formula, space group, functional, "E_onset (direct absorption, α = 1/μm) [eV]", theoretical absorption edge offset above Eg [eV], "E_onset (direct absorption, α = 10/μm) [eV]", direct absorption coefficient at 589 nm [per μm], "ideal solar cell efficiency η (thickness L = 0.5 μm, direct absorption) [%]"
CsTlBeBr4, P21/m, r²SCAN shifted to the HSE06 gap with spin–orbit coupling, 4.14, 0.08, 4.52, 0.00, 0.0
Pb2CdO2BrCl, Cm, r²SCAN+rVV10 shifted to the HSE06 gap, 3.41, 0.22, 4.34, 0.00, 1.4